Simulation summary

When an isolated sheet of orthorhombic Nb2 Ni1 S5 (#63) (layer number N = 1) is calculated with PBEsol (remark: doubtful: it includes the strain energy of another functional's geometry), the E_form is -1.0 eV/atom.